compound	method	remark	result
nickel(II) sulfide (02-21)/cubic cadmium sulfide (110) interface	r2SCAN+rVV10	this method failed a lab check: work of separation	work per unit area to separate the interface into two free surfaces 0.744 J/m^2
aluminum (111)/bismuth tetratitanate (20-1) interface, fit 3	r2SCAN+rVV10	this method failed a lab check: work of separation	work per unit area to separate the interface into two free surfaces 0.802 J/m^2
P4/mbm Nb3B2(100) on I41md TaP(101), fit 2	r2SCAN+rVV10	-	work per unit area to separate the interface into two free surfaces 4.11 J/m^2; minimum interfacial distance 1.88 Å; contact potential across the interface -1.21 eV
indium arsenide (110)/magnesium scandium sulfide (110) interface	r2SCAN+rVV10	-	work per unit area to separate the interface into two free surfaces 0.658 J/m^2; minimum interfacial distance 2.54 Å; interface dipole Δ 0.00205 eV